{"formula": "amorphous HfO2 with 6.7 OH per nm²", "case": "reaction O-[C3H9Si]* + HfI4 → O-HfI3* + [C3H9Si]I at a full inhibitor layer of (dimethylamino)trimethylsilane (bound by SiMe3(NMe2) + H* → SiC3H9* + C2H7N; 2.5 per nm²), less one molecule per cell,, 1.19 nm² cell, gas at 10 Pa", "xc": "transition-state theory on optB88-vdW//r²SCAN+rVV10", "remark": "not checked against measurements; one patch of a glass that a learned potential made; with estimated vibrations", "base-10 logarithm of the per-site net rate in s⁻¹ at 150 °C, assuming no competing reactions": -3.7, "base-10 logarithm of the per-site net rate in s⁻¹ at 250 °C, assuming no competing reactions": -3.4, "base-10 logarithm of the per-site net rate in s⁻¹ at 350 °C, assuming no competing reactions": -3.2}
{"formula": "clean Ru(0001)", "case": "reaction HfCp(NMe2)3 → C11H22HfN3* + H* (by C-H scission; HfCp(NMe2)3 = (cyclopentadienyl)tris(dimethylamido)hafnium) at a full inhibitor layer of butanethiol (bound by BuSH → C4H9S* + ½ H2; 5.7 per nm²), less one molecule per cell,, 1.57 nm² slab cell, gas phase at 10 Pa", "xc": "transition-state theory on rev-vdW-DF2//r²SCAN+rVV10", "remark": "not checked against measurements; a higher saddle may lie on the way; a product has no bond to the surface, and might desorb; an unconfirmed saddle; with estimated vibrations", "common logarithm of the rate coefficient for the reverse process (per second) at 250 °C": -1.3}
{"formula": "α-quartz SiO2", "sg": "P3221", "case": "B on Si's site next to a vacancy of O, net spin 0 μB at charge +1 and 1 μB at charge 0, in a metastable form at charge 0", "xc": "HSE", "remark": "other motions may carry the capture; one vibration describes it poorly; from an extrapolated curve; such barriers missed their lab check, and real ones can be far lower", "nonradiative hole capture barrier in the Marcus approximation, charge state 0 before capture [eV]": 0.35}
{"formula": "InGaZnO4", "sg": "P2/m", "case": "Sn on Ga's site next to interstitial F, with its cations ordered, in its lowest form at each charge", "xc": "HSE", "remark": "not checked against measurements", "(+1/0) CTL above the VBM [eV]": 0.64, "pressure coefficient of the (+1/0) transition level relative to the valence band maximum [meV/GPa]": -33, "pressure dependence of the (+1/0) level depth below EC, d(EC − ET)/dP [meV/GPa]": 56}
{"formula": "B2H6 on a (2×1)-O overlayer at threefold hollows on W(110), θ_O = 1/2 ML", "case": "coverage 0.88 × 10¹⁴ cm⁻², molecular state", "xc": "RPBE", "remark": "not checked against measurements; at best metastable, as a reacted form is lower in r2SCAN+rVV10", "adsorption energy, defined as E(adsorbate/surface) − E(surface) − E(free adsorbate) [eV]": -0.03}
{"formula": "isolated Ir adatom at an Mn-alloyed A-type step edge on Ir(111) (Mn in alternate edge sites)", "xc": "GGA-PBEsol", "remark": "the adatom is metastable, as it's lower once it enters or rearranges the surface; the added element's arrangement is assumed", "first-neighbour Ir distance at the step foot [Å]": 2.52, "q_Bader at the step foot [e]": -0.20, "absolute Hirshfeld spin moment at the foot of the step [μ_B]": 0.11}
{"formula": "otherwise H-covered Si(001)-2×1, with its top layer of Ge", "case": "reaction AsHC(CH3)3* → AsH2* + CH2C(CH3)2(g) (β-hydride elimination; the group's β H atom goes to the As atom that bore the alkyl) at the two atoms of one dimer (Ge-AsHC(CH3)3 and Ge-H), 2.36 nm² cell", "xc": "r²SCAN+rVV10", "remark": "not checked against measurements; a lower path may exist; a structure isn't fully relaxed", "forward reaction barrier, Ea,fwd [eV]": 2.21, "reverse activation barrier measured from the adsorbed final state [eV]": 1.23}
{"formula": "gas-phase dissociation GeH2Me⁻ → GeHMe + H⁻", "xc": "ωB97M-V//ωB97X-D3(BJ)", "remark": "not checked against measurements", "0 K dissociation energy [eV]": 2.95}
{"formula": "AbA/BaB/AbA-stacked 3-layer WSe2", "case": "sites labeled bottom to top, uppercase for anions and lowercase for cations", "xc": "HSE06 on r²SCAN+rVV10 geometries", "remark": "not checked against measurements", "calculated energy gap [eV]": 1.73}
{"formula": "the reaction HF* → F* + H* on Mo(321)", "xc": "RPBE//rev-vdW-DF2", "remark": "not checked against measurements", "ΔE of reaction with adsorbates at infinite separation [eV]": -2.09}
{"formula": "HfO2:Ce (Pca2₁, Ce on 6.25% of cation sites)", "case": "(111)-oriented film at +2% biaxial strain, single Hf30Ce2O64 special quasirandom structure", "xc": "GGA-PBEsol", "remark": "not checked against measurements", "mean static relative permittivity at constant strain": 26.2, "static relative permittivity εr along the film normal at constant strain": 24.4, "average ion-clamped dielectric constant ε∞": 5.31, "εa at fixed strain (static, long axis)": 22.4, "constant-strain static dielectric constant, b-axis component": 28.9, "static k value along the polar c axis at fixed strain": 27.2}
{"formula": "the gas-phase reaction CH3C(CH3)NC(CH3)O → CH3C(CH3)NH + CH2CO", "xc": "CCSD(T)//PBE0-D3(BJ)", "remark": "not checked against measurements", "molar enthalpy of reaction at 298 K [kJ mol⁻¹]": 121.3}
{"formula": "diamond cubic Si", "sg": "Fd-3m", "case": "interstitial Y, net spin 1 μB at charge +2 and 2 μB at charge +1", "xc": "HSE", "remark": "the spin is unsure; such values missed their lab check", "Franck–Condon shift dFC in charge state +2, from the geometry of charge state +1 [eV]": 0.06, "Huang–Rhys S of the final charge state +2 after a vertical transition at the geometry of charge state +1": 2.4, "effective vibrational energy ħΩ of the charge +2 state along the +2/+1 configuration coordinate [meV]": 27, "Franck–Condon shift dFC in charge state +1, from the geometry of charge state +2 [eV]": 0.06, "Huang–Rhys S of the final charge state +1 after a vertical transition at the geometry of charge state +2": 2.3, "effective vibrational energy ħΩ of the charge +1 state along the +2/+1 configuration coordinate [meV]": 26}
{"formula": "(100) 180° DW in the tetragonal phase of BaTiO3", "case": "-3% epitaxial strain, polar axis along the film normal", "xc": "r²SCAN", "remark": "the same calculation in r2SCAN+rVV10 missed its lab check", "domain-wall width, defined as 2ξ of the fitted tanh profile [Å]": 2.2}
{"formula": "bare Cu(111)", "case": "MoCl5 adsorbed on a full inhibitor layer of butanethiol (bound by BuSH → C4H9S* + ½ H2; 6.1 per nm²), less one molecule per cell,, 1.48 nm² cell", "xc": "rev-vdW-DF2//r²SCAN+rVV10", "remark": "not checked against measurements; it binds more strongly between the inhibitors; the adsorbed precursor is ionized, so this holds only at about one per cell", "molecular ΔE_ads (negative for binding) [eV]": -1.38}
{"formula": "β-trisilicon tetranitride", "case": "Cr-on-Si substitution, charge 0, spin 1, about Cs symmetry, nucleus: Si with 4 N at 1.73 Å, 3.04 Å from the atom with the most spin", "xc": "HSE", "remark": "the isotropic part lacks core polarization", "²⁹Si principal hyperfine coupling constant (smallest in magnitude) [MHz]": -4.67, "²⁹Si hyperfine parameter A2 (principal values ordered by magnitude) [MHz]": -4.81, "²⁹Si HF tensor principal value Aii (largest in magnitude) [MHz]": -7.29}
{"formula": "Ga,Nb-codoped polar orthorhombic ZrO2 (Pca2₁) with 3.12% Ga and 3.12% Nb on the cation sites", "case": "stress-free, Zr30GaNbO64 SQS supercell, one configuration", "xc": "r²SCAN", "mean static relative permittivity at constant strain": 26.9, "εa at fixed strain (static, long axis)": 21.9, "constant-strain static dielectric constant, b-axis component": 29.2, "static k value along the polar c axis at fixed strain": 29.6}
{"formula": "elemental tantalum", "sg": "Im-3m", "case": "randomly placed interstitial C atoms, c = 12.0/100 per lattice site, no phonons, direction-averaged", "xc": "r²SCAN + Kubo-Greenwood on PBEsol geometries", "remark": "not checked against measurements", "residual (zero-temperature) resistivity [uOhm cm]": 65.7, "residual electrical resistivity normalized by defect concentration [μΩ cm per % of sites]": 5.5}
{"formula": "Si substituting for Al at the coincidence interface of NiAl(110) with Ta-terminated WC-type TaN(0001)", "case": "one solute atom per 1.51 nm², matched at 13:20 surface cells, rotated by 16.1°, TaN strained by 1.5% and -0.6%", "xc": "GGA-PBEsol", "remark": "the same calculation in r2SCAN missed its lab check; an idealized interface, with no sites tried inside the TaN; the conductor would break within itself first", "Rice-Wang change in work of separation per solute atom, solute on the NiAl fracture surface (negative if embrittling) [eV]": 0.48}
{"formula": "reaction H2* → 2 H* on Al/Ni-terminated NiAl(110) precovered with 8.5 Cl per nm²", "case": "in-plane cell area 0.94 nm²", "xc": "RPBE//rev-vdW-DF2", "remark": "not checked against measurements", "ΔE of reaction with adsorbates at infinite separation [eV]": 0.78}
{"formula": "Ti2CN", "sg": "I41/amd", "case": "Si diffusing by the vacancy mechanism, ordered compound, not a random alloy, X_Ti–V_Ti pair (X = migrating atom)", "xc": "r²SCAN", "Bader charge on Si in the most stable configuration [e]": 2.94, "Si magnetic moment in the lowest-energy configuration [μ_B]": 0.0, "defect relaxation volume in the ground state [Å³]": -4.7, "minimum Si-N distance in the ground state [Å]": 1.85, "minimum Si-C distance in the ground state [Å]": 2.03}
{"formula": "amorphous oxide with a metal composition of In:Ga:Zn = 1:3:6", "case": "Zn atom (bonded to 4 O; 3.68 Å from the defect) at an O vacancy (charge +2; the missing O was bonded to 1 Ga and 3 Zn; nearest metals Zn at 2.1 Å, Ga at 2.3 Å, Zn at 2.5 Å, Zn at 2.6 Å and Zn at 3.1 Å)", "xc": "LAK on r²SCAN geometries", "remark": "such values missed their lab check; a learned potential made the glass; includes a lasting rearrangement of the glass", "nuclear quadrupole coupling constant C_Q of ⁶⁷Zn [MHz]": 37.5}
{"formula": "hafnium zirconate", "sg": "Pc", "case": "La-on-Hf substitution, polar orthorhombic phase, Hf and Zr in alternate (001) planes, charge 0, spin 1/2, about C1 symmetry, nucleus: Zr with 7 O at 2.03 to 2.27 Å, 2.27 Å from the atom with the most spin", "xc": "PBEsol on HSE06 geometries", "remark": "a lower, rearranged state exists; the defect's images may have set the spin's place", "quadrupolar coupling constant of ⁹¹Zr [MHz]": -30.9, "Voronoi spin population of the atom [electrons]": -0.004}
{"formula": "amorphous In-Ga-Zn oxide (In:Ga:Zn = 2:1:3)", "case": "O atom (bonded to 1 In and 2 Zn at 1.84 to 2.11 Å), defect-free, quenched sample 2", "xc": "HSE06 on r²SCAN geometries", "remark": "such values missed their lab check; a learned potential made the glass", "nuclear quadrupole coupling constant C_Q of ¹⁷O [MHz]": 4.19}
{"formula": "gas-phase dissociative ionization e⁻ + TaCl4(dmae) → TaCl3(dmae)⁺ + Cl + 2 e⁻", "case": "dmae: 2-dimethylaminoethoxo", "xc": "r²SCAN-D4//ωB97X-D3(BJ)", "remark": "not checked against measurements", "Eth (thermochemical, 0 K) [eV]": 9.97}
{"formula": "Au", "sg": "Fm-3m", "case": "Al on Au's site next to a vacancy of Au, in the lowest form on its migration path", "xc": "GGA-PBEsol", "remark": "a rival form or path lies close; this method missed its lab check", "P_min, lowest principal value of the elastic dipole tensor Pij (P > 0 for expansion) [eV]": -10.8, "intermediate eigenvalue of the elastic dipole tensor (positive for lattice expansion) [eV]": -10.3, "P1 (elastic dipole principal values ordered P1 ≥ P2 ≥ P3, positive for dilatation of the crystal) [eV]": -10.3}
{"formula": "the reaction WO2F2* → WOF2* + O* on Si-terminated tetragonal WSi2(112)", "xc": "harmonic transition-state theory on r²SCAN+rVV10//rev-vdW-DF2", "remark": "the same calculation in rev-vdW-DF2 missed its lab check on barriers; the surface itself rearranges", "log10 of the backward rate constant in site⁻¹ s⁻¹ at 300 °C and unit coverages": 7.1}
{"formula": "elementary step Al(C2H5)2* → Al(C2H5)* + C2H5* on IrAl(110) with mixed Al/Ir termination", "xc": "r²SCAN+rVV10//rev-vdW-DF2", "remark": "the same calculation in rev-vdW-DF2 missed its lab check", "transition-state energy relative to the adsorbed reactant [eV]": 0.45}
{"formula": "acid attack by aqueous H3O⁺ on the silicon nitride model cluster SiF3-N(SiH3)2 with hydrolysis of its Si–N bond", "case": "extra explicit waters: 3, etchant: 1 M, mechanism: associative", "xc": "PBE0-D3(BJ)/SMD//B3LYP-D4", "remark": "this method missed its lab check; in ωB97M-V/SMD it lies below a neighboring minimum, so is no barrier from that side", "Gibbs energy ΔG at 25 °C of transition state 2 (2 hydrogen transfers) referenced to infinitely separated reactants [kJ mol⁻¹]": 58.6}
{"formula": "triply charged cation [Ru(C7H6N2)(H2O)5]³⁺ in water", "case": "octahedral, doublet, ligand bound by 1 ring N, protonated at ring N; ligand, in any protonation state: benzimidazole", "xc": "ωB97M-V/SMD//B3LYP-D4 with no outer waters", "Wiberg bond order between ruthenium and the coordinated ring nitrogen": 0.58, "lowest Ru–H2O bond order (Wiberg)": 0.32, "largest Ru–water Wiberg bond order": 0.39}
{"formula": "YNiSn", "sg": "Pnma", "case": "at the r2SCAN equilibrium geometry, lattice constants ordered b < a < c", "xc": "HSE", "ρλ along the a axis at constant λ [×10⁻¹⁶ Ω m²]": 20.6, "ρλ along the b axis at constant λ [×10⁻¹⁶ Ω m²]": 12.2, "ρλ along the c axis at constant λ [×10⁻¹⁶ Ω m²]": 24.9, "product of bulk resistivity and electron mean free path ρ0λ (constant λ, conductivity averaged over directions) [×10⁻¹⁶ Ω m²]": 17.6}
{"formula": "2×1-reconstructed clean Si(001) surface at +3.0% biaxial in-plane strain", "case": "reaction Ga (second layer) + Si (top layer) → Ga (top layer) + Si (second layer) (direct exchange between the top two layers; the two bonded atoms swap places directly, with no adatom or vacancy to help), A = 2.51 nm² per surface cell", "xc": "transition-state theory on rev-vdW-DF2//r²SCAN+rVV10", "remark": "not checked against measurements; a bare dimer is flat rather than buckled in some state; a structure isn't fully relaxed; its electronic state is in doubt; on this stretched face a flat dimer may be lower; other bonds change too", "log10 k (k in s⁻¹) at 400 °C": 2.9, "log10 k (k in s⁻¹) at 600 °C": 5.3, "log10 k (k in s⁻¹) at 800 °C": 6.9, "log10 k (k in s⁻¹) at 1000 °C": 7.9}